First-principles data

1. tetragonal MoPd4 [I4/m]: TPSS DOS near EF (about ±0.2 eV) 0.830 states/eV per atom
2. NbAu [P4/mmm]: r²SCAN (remark: doubtful: two programs disagree under PBEsol) DOS near EF (about ±0.2 eV) 0.747 states/eV per atom, average vF 5.718 10⁵ m/s
3. rhombohedral BSnZr2 [R-3m]: r²SCAN+rVV10 DOS near EF (about ±0.2 eV) 0.277 states/eV per atom
4. MnCoPt2Ni2 [P2/m]: PBEsol DOS near EF (about ±0.2 eV) 1.204 states/eV per atom, Hill shear modulus 93.85 GPa, E_VRH 244.6 GPa, largest single-site spin moment (m_max) 3.213 μ_B, Hill-averaged Poisson ratio 0.303, longitudinal wave velocity of the polycrystalline aggregate 4.899 km s⁻¹
5. tetragonal TaTi4W5 [P4/mmm]: optPBE-vdW DOS near EF (about ±0.2 eV) 1.500 states/eV per atom
6. PdCu2Te6 [P-31m]: r²SCAN-L DOS near EF (about ±0.2 eV) 0.547 states/eV per atom
7. tetragonal Ni2RhTa [P4/mmm]: r²SCAN+rVV10 DOS near EF (about ±0.2 eV) 0.235 states/eV per atom, average vF 3.209 10⁵ m/s
8. K2FeRuO6 [R3m]: r²SCAN DOS near EF (about ±0.2 eV) 0.161 states/eV per atom, spin polarization near the Fermi level 14.90 %, largest single-site spin moment (m_max) 1.707 μ_B
9. NiAs-type aluminium arsenide [P63/mmc]: HSEsol+SOC DOS near EF (about ±0.2 eV) 0.138 states/eV per atom
10. monoclinic Ag8HfZr [C2/m], uniaxial strain ∥ [100]: +3.6%: HSE06 DOS near EF (about ±0.2 eV) 0.370 states/eV per atom, stress along the uniaxial loading direction (positive for tension) 2.114 GPa
11. tetragonal Al2MnV [P4/mmm], (001) biaxial strain, ε = -1.5%: LDA DOS near EF (about ±0.2 eV) 0.739 states/eV per atom, average vF 2.881 10⁵ m/s, spin polarization near the Fermi level -0.19 %, largest single-site spin moment (m_max) 2.104 μ_B, E_MCA (positive: easy axis, negative: easy plane) 0.068 meV/atom, MAE density (easy axis if positive) 0.843 MJ/m³
12. tetragonal CoNi4 [I4/m], +4.5% shear deformation between [110] and [001]: r²SCAN DOS near EF (about ±0.2 eV) 1.141 states/eV per atom, spin polarization near the Fermi level -75.54 %, largest single-site spin moment (m_max) 2.007 μ_B, strain energy 9.796 meV/atom, shear stress 6.674 GPa
13. khatyrkite (Al2Cu), uniaxial strain ∥ [100]: -2.25%: LDA DOS near EF (about ±0.2 eV) 0.334 states/eV per atom, strain energy 3.528 meV/atom, stress along the uniaxial loading direction (positive for tension) -3.398 GPa
14. rhombohedral AlBaCoZn [R3m], (11-20) biaxial strain, ε = +4.5%: LDA DOS near EF (about ±0.2 eV) 0.816 states/eV per atom, average vF 3.120 10⁵ m/s
15. Ca2Au2AsSb [P3m1]: LDA DOS near EF (about ±0.2 eV) 0.055 states/eV per atom
16. orthorhombic Ca2EuSn4 [Immm]: HSE06 DOS near EF (about ±0.2 eV) 0.368 states/eV per atom, spin polarization near the Fermi level 8.97 %, Hill shear modulus 16.31 GPa, E_VRH 42.64 GPa, largest single-site spin moment (m_max) 7.041 μ_B, Hill-averaged Poisson ratio 0.307
17. Zr2C3 [Cmcm], on the lattice of Zr2B3: vdW-DF3-opt1 DOS near EF (about ±0.2 eV) 0.284 states/eV per atom
18. trigonal OY2 [P-3m1]: PBEsol DOS near EF (about ±0.2 eV) 1.029 states/eV per atom, average vF 2.747 10⁵ m/s, Hill shear modulus 33.84 GPa, E_VRH 89.62 GPa, C11 164.3 GPa, C12 40.85 GPa
19. Ba4Ga3Si [Pmm2]: WC DOS near EF (about ±0.2 eV) 0.980 states/eV per atom
20. SnAu2SbBi2 [Cm], at 1 GPa: PBEsol DOS near EF (about ±0.2 eV) 0.317 states/eV per atom
21. orthorhombic CdIr2Nd [Pmma], in the unit cell of NdCo2Cd: r²SCAN DOS near EF (about ±0.2 eV) 0.635 states/eV per atom
22. NiRu4 [I4/mmm]: PBEsol DOS near EF (about ±0.2 eV) 1.250 states/eV per atom
23. hexagonal AsMn3 [P6322]: PBEsol+SOC (remark: not the ground state) DOS near EF (about ±0.2 eV) 0.978 states/eV per atom, largest single-site spin moment (m_max) 1.875 μ_B, highest atom-resolved orbital moment mL in absolute value 0.010 μ_B
24. monoclinic Co3Ni4 [C2/m]: PBEsol+SOC DOS near EF (about ±0.2 eV) 1.140 states/eV per atom, largest single-site spin moment (m_max) 1.693 μ_B, highest atom-resolved orbital moment mL in absolute value 0.075 μ_B
25. HfTaMo2Ge2 [P4mm]: HSE06 DOS near EF (about ±0.2 eV) 0.537 states/eV per atom
26. Ta3TiC2Pb2 [P3m1]: rev-vdW-DF2 DOS near EF (about ±0.2 eV) 0.454 states/eV per atom
27. orthorhombic Hf5Pd [Cmmm]: WC DOS near EF (about ±0.2 eV) 1.219 states/eV per atom
28. Ba4Rh2AuZn [P-6m2]: PBEsol DOS near EF (about ±0.2 eV) 0.841 states/eV per atom
29. monoclinic Ag3Al5 [Cm], (001) biaxial strain, ε = +1%: LDA DOS near EF (about ±0.2 eV) 0.277 states/eV per atom
30. monoclinic CGa2Mn2Sc2 [C2/m]: PBEsol DOS near EF (about ±0.2 eV) 0.604 states/eV per atom
31. Co5Cu3 [R-3m], +1.5% biaxial strain in the (0001) plane: r²SCAN DOS near EF (about ±0.2 eV) 0.707 states/eV per atom, spin polarization near the Fermi level -59.42 %, largest single-site spin moment (m_max) 1.921 μ_B
32. trigonal Ge2LaPd2Zr [P-3m1]: vdW-DF2 DOS near EF (about ±0.2 eV) 0.610 states/eV per atom